{"compound": "rhombohedral SrBi2Se4", "space_group": "#166", "method": "r²SCAN+rVV10", "volume per atom [Å³ per atom]": 30}